Calculated properties

| crystal | space group | case | theory | remark | result | lab value |
|---|---|---|---|---|---|---|
| BiNb3O10 | P-1 | - | r2SCAN | - | shear modulus 65 GPa; Young's modulus 163 GPa | - |
| Ta₄LaO₁₂ | Im3̄m | - | r2SCAN | - | volume 14 Å³/atom | - |
| NaTcO3 | P21/m | (011) surface | r2SCAN | - | work function 4.3 eV | - |
| ReTi₆O₁₄ | P4̄2₁m | - | r2SCAN | - | volume 11 Å³/atom | - |
| brucite-type nickelous hydroxide | - | - | r2SCAN+U+rVV10 | - | magnetic moment 0.0 μB/atom | - |
| InAlO3 | R-3 | - | r2SCAN | - | density 6.01 g/cm³; energy above competing phases 60 meV/atom; cohesive energy 5.41 eV/atom | - |
| ScCoRuSi | F-43m | - | r2SCAN | - | mean energy of a set of vacancies 1.29 eV | - |
| MAB phase Mo2AlB2 | Cmmm | - | r2SCAN | - | magnetic moment 0.0 μB/atom | - |
| VAuO₄ | P2₁/m | - | r2SCAN+rVV10 | - | formation energy -1.4 eV/atom | - |
| Mo₂SnMnMg₂Ba₆O₁₈ | Immm | - | r2SCAN | - | shear modulus 87 GPa; Young's modulus 215 GPa | - |
| TiZr₂Hf₃C₄N₂ | Pmma | - | PBEsol | - | shear modulus 187 GPa; Young's modulus 451 GPa | - |
| Rh₂YAs | Pnma | - | r2SCAN+rVV10 | - | magnetic moment 0.0 μB/atom | - |
| Ta₇Li₆N₁₄ | R3̄ | - | r2SCAN | - | magnetic moment 0.0 μB/atom | - |
| MnCs₂As₂O₆ | P2₁ | - | r2SCAN+U | - | formation energy -1.8 eV/atom | - |
| Na₃Ga₂P₃O₁₂ | Ia3̄d | - | HSE06 | - | calculated band gap 6.5 eV | - |
| NbTi₈Al₁₅O₄₀ | Pm | - | HSE06 | the magnetic order is undecided | largest atomic moment 0.60 μB; magnetisation 0.04 T | - |
| Sn₃Ba₂O₈ | C2/m | - | r2SCAN | - | bulk modulus 106 GPa | - |
| Ti₄Zr₅N₁₀ | P1̄ | interstitial helium | r2SCAN | - | change of the cell's net moment with one He atom added 0.00 μB | - |
| barium orthothiosilicate | Pnma | - | r2SCAN+rVV10 | - | formation energy -1.9 eV/atom | - |
| silicon(IV) selenide | Fdd2 | - | r2SCAN+D4 | - | formation energy -0.5 eV/atom | SiSe2 (phase not stated): formation enthalpy -177.6 kJ/mol (single crystal, 298.15 K, fluorine combustion calorimetry) |
| orthorhombic yttrium(III) fluoride (121) | Pnma | - | r2SCAN | - | surface energy 0.8 J/m2 | - |
| monoclinic lanthanum monosilicate | - | - | HSE06 | - | calculated least direct gap 6.27 eV; density 5.45 g/cm³; energy above competing phases -35 meV/atom | - |
| W₈Sn₈O₃₃ | P1 | - | r2SCAN+U | the crystal is unstable | energy to give off O2 4.19 eV per molecule | - |
| NaAs₄S₆Br | C2/m | - | HSE06+D3 | - | magnetic moment 0.0 μB/atom | - |
| Sc₁₅RbO₄ | P6̄m2 | - | PBEsol, with faces that a learned potential relaxed and DFT didn't | - | formation energy of a 5 nm particle, from slabs that a learned potential relaxed and DFT didn't -1.049 eV per atom | - |
| Ba5(BO3)3Br | Pnma | - | r2SCAN+rVV10 | - | shear modulus 26 GPa; Young's modulus 68 GPa | - |
| TaHf₃C₄ | R3̄m | - | r2SCAN | - | density 13.11 g/cm³; energy above competing phases 10 meV/atom; cohesive energy 8.20 eV/atom; states at Fermi level 0.20 per eV per atom | - |
| Cu₂CaO₂ | I4₁/amd | - | r2SCAN | - | depth of the self-trapped hole's level 0.52 eV; hole self-trapping energy 0.05 eV | - |
| Bi₂SnCd (213) | I4̄2d | - | r2SCAN+rVV10 | - | surface energy 0.5 J/m2 | - |
| SrBi2Se4 | Imma | - | r2SCAN+rVV10 | - | binding energy of a hydrogen-like donor 2.2 meV; orbital radius of a hydrogen-like donor 55.4 Å; static permittivity that screens a point charge 55.3 | - |
| Cu₁₅Sc₁₆ | Fm3̄m | non-spin-polarized | r2SCAN | - | formation energy -0.2 eV/atom | - |
| Hf₈N (202̄1) | P3̄m1 | - | r2SCAN | - | surface energy 2.1 J/m2 | - |